Calculated properties

At the HSE06-D3(BJ)//r²SCAN+rVV10 with a ωB97M-V cluster correction level, the reaction O-MoCl4* + iPrOH → O-MoCl3(OiPr)* + HCl (co-reactant's ligand exchange; following O-H* + MoCl5 → O-MoCl4* + HCl; the grafted Mo is bonded to one O of the surface) on α-cristobalite SiO2(101) surface with a single-silanol density of 4.9 nm⁻² (1.63 nm² supercell) (remark: r2SCAN+rVV10 missed its lab check on barriers) shows an energy barrier measured from the adsorbed state of 0.97 eV, an ETS relative to separated reactants of -0.18 eV, a reverse reaction barrier relative to the adsorbed product state of 0.07 eV and an overall activation energy, largest rise from any state to a later one, with desorption included of 1.19 eV. According to rev-vdW-DF2//r²SCAN+rVV10, the etch step (*Si)(*SiH)2SiH + H2O(g) → (*Si)(*SiH)2Si(OH) + H2(g) (H2O replacing H) on H-terminated Si(110) (one H per surface Si atom) (cell area 1.25 nm²) (remark: r2SCAN+rVV10 missed its lab check on barriers) has an activation energy Ea with respect to the adsorbed reactant state of 1.45 eV, a TS energy relative to isolated reactants of 1.32 eV, an activation energy of the reverse reaction starting from the adsorbed products of 1.99 eV and an overall activation energy (maximum energy rise from any state to any later state, desorption included) of 1.45 eV.